Ta5Cu (C2/m), (110) surface, 12.8 Å film | r²SCAN | γ_surf 2.84 J/m²
tetragonal Ta-Nb-W compound Ta4NbW (#123), (1 1 0)-oriented surface, slab thickness = 4.6 Å | HISS+SOC (remark: doubtful: it includes the strain energy of another functional's geometry) | γ_surf 2.89 J/m²
Pt3Bi4Te2 (P31m), (10-10) surface, 6.1 Å film | PET-OMat-S (machine-learned potential) | γ_surf 0.47 J/m²
tetragonal Rh-Pd-Cu compound RhPd2Cu5 (#139), (1 0 0)-oriented surface, slab thickness = 7.6 Å | PET-MAD-S 1.6 (machine-learned potential) | γ_surf 1.80 J/m²
cubic barium osmium hydride Ba2OsH6 (#225), (1 1 1)-oriented surface, slab thickness = 9.2 Å | MACE-MPA-0 (machine-learned potential) | γ_surf 0.36 J/m²
tetragonal Ag-Sn compound AgSn (#87), (1 0 0)-oriented surface, slab thickness = 10.6 Å | LDA (remark: doubtful: it includes the strain energy of another functional's geometry) | γ_surf 0.85 J/m²
Sc4NiCu2Ga (R-3m), (11-20) surface, 11.4 Å film | r2SCAN+rVV10 | γ_surf 1.58 J/m²
tetragonal Pd-Ag compound PdAg2 (#139), (0 0 1)-oriented surface, slab thickness = 11.8 Å | r2SCAN+SOC | γ_surf 1.06 J/m²
In4GaPAs4 (Cm), (010) surface, 4.2 Å film | HSE | γ_surf 0.45 J/m²
tetragonal Sn4GeSe5 (#79), (1 1 0)-oriented surface, slab thickness = 13.1 Å | HSE (remark: doubtful: it includes the strain energy of another functional's geometry) | γ_surf 0.14 J/m²
PbO2 (Pnnm), (100) surface, 12.5 Å film | HSEsol+SOC (remark: doubtful: it includes the strain energy of another functional's geometry) | γ_surf 0.96 J/m²
monoclinic magnesium gold bismuth telluride MgAuBiTe3 (#11), (1 1 0)-oriented surface, slab thickness = 7.8 Å | SevenNet-0 (machine-learned potential) | γ_surf 0.06 J/m²